{"formula": "bare GaAs(110) surface", "case": "Si atom (bonded to 4 O) of intact adsorbed Si(OEt)4, coverage 0.74 per nm²", "xc": "PBEsol ΔSCF on r²SCAN+rVV10 geometries", "remark": "not checked against measurements", "core-level Si 2p3/2 binding-energy shift (relative to Si bonded to 4 O in gaseous Si(OEt)4) [eV]": 0.69}
{"formula": "amorphous ternary oxide containing indium and gallium in a mole ratio of 1 to 2", "case": "Ga atom (bonded to 5 O; 2.83 Å from the defect) at an O vacancy (charge 0; the missing O was bonded to 1 In and 2 Ga; nearest metals Ga at 1.2 Å, In at 2.2 Å, Ga at 2.6 Å, Ga at 2.8 Å and Ga at 3.5 Å)", "xc": "LAK on r²SCAN geometries", "remark": "such values missed their lab check; a learned potential made the glass; the sign means little, as η is near 1", "⁷¹Ga NMR quadrupolar coupling parameter C_Q [MHz]": -12.4}
{"formula": "gaseous CrO2(NEtMe)2⁺", "case": "doublet, cation of: bis(ethylmethylamido)dioxochromium", "xc": "ωB97X-D3(BJ)", "E_ZPE [eV]": 6.234}
{"formula": "AlN(0001) with three OH and one H2O per four surface Al atoms (one adsorbate on each)", "case": "band of the Al-O stretch of OH bonded to Al (mixed with the motion of the slab's own bonds; the lower in wavenumber of 2 such; 8 modes per cell), 1.0 nm² cell", "xc": "r²SCAN+rVV10", "remark": "the slab has an unscreened polarization field; noisy force constants", "intensity-weighted band center in the harmonic approximation [cm-1]": 706, "harmonic frequency with H replaced by D [cm-1]": 714}
{"formula": "gas-phase dissociative electron attachment e⁻ + P(NEtMe)2(OH) → P(NEtMe)2⁻ + OH", "xc": "r²SCAN-D4//ωB97X-D3(BJ)", "remark": "not checked against measurements", "0 K thermochemical threshold energy [eV]": 3.46}
{"formula": "single Nb atom adsorbed on clean ZrN(100)", "xc": "r²SCAN+rVV10", "remark": "this method missed its lab check on barriers; the program warned about an electronic state", "Ea for hopping along the fast-diffusion direction [eV]": 1.253}
{"formula": "a parallel bilayer of GaS in AbbA BccB stacking", "case": "under a vertical pressure of 2 GPa, sites lettered from the bottom, anions in capitals", "xc": "HSE06 on r²SCAN+rVV10 geometries", "remark": "not checked against measurements", "E_VBM relative to the top-surface vacuum level, at k = Γ + 0.13(K − Γ) [eV]": -6.351, "fraction of the VBM state localized on layer 1 from the bottom [%]": 50, "fraction of the VBM state localized on layer 2 from the bottom [%]": 50, "M-valley conduction band edge Ec relative to the vacuum level on the upper side [eV]": -3.669, "share of the CBM partial charge density in layer 1 from the bottom [%]": 48, "share of the CBM partial charge density in layer 2 from the bottom [%]": 52}
{"formula": "(3OH + H2O)/GaN(0001) with one adsorbate on each top-layer Ga", "case": "C atom (in C2H6Al; bonded to 3 H and Al; one of 2 alike) of the adsorbed product of the step O-H* + AlMe3 → O-AlMe2* + CH4, coverage 0.95 per nm²", "xc": "PBEsol ΔSCF on r²SCAN+rVV10 geometries", "remark": "its lab check passed, but had no case like this; the slab has an unscreened polarization field; the surface is metastable, as it has a lower form; the slab's own field lowers the top's lines by roughly 0.2 eV against the substrate's; the product may have lower forms", "EB(C 1s) (adsorbate-free surface E_vac = 0, calibrated to one experimental line) [eV]": 287.98}